First-principles data

[transition-state theory on r²SCAN+rVV10] clean molybdenum (110) surface, reaction MoO2Cl2 → MoO2Cl* + Cl*, 1.12 nm² cell, gas at 10 Pa (remark: this method missed its lab check on sticking probabilities; a structure isn't fully relaxed; an upper limit; no saddle was found; other bonds change too; the adsorbed molecule has a nearly broken bond): log10 of the net rate per site in s⁻¹, ignoring competing reactions (150 °C) = 4.3, log10 of the net rate per site in s⁻¹, ignoring competing reactions (250 °C) = 4.2, log10 of the net rate per site in s⁻¹, ignoring competing reactions (350 °C) = 4.2, log10 of the net rate per site in s⁻¹, ignoring competing reactions (450 °C) = 4.1
[transition-state theory on optB88-vdW//r²SCAN+rVV10] amorphous Si3N4 with 4.3 NH2 and 4.3 NH per nm², reaction RuO4 → RuO4* (in which the surface's Si-N bond parts) at a full inhibitor layer of 2,2,6,6-tetramethyl-3,5-heptanedione (enol) (bound by Hthd + NH2* → C11H19O2* + NH3; 1.7 per nm²), 1.16 nm² cell, gas at 10 Pa (remark: not checked against measurements; a structure isn't fully relaxed; from a constrained structure, not a true saddle; its edge-sharing tetrahedra may be unusually reactive; its electronic state is in doubt; one patch of a glass that a learned potential made; other bonds change too; the final products' energy is unknown; the slab has a lower form; with estimated vibrations): log10 of the net rate per site in s⁻¹, ignoring competing reactions (150 °C) = -38.8, log10 of the net rate per site in s⁻¹, ignoring competing reactions (250 °C) = -31.2, log10 of the net rate per site in s⁻¹, ignoring competing reactions (350 °C) = -26.0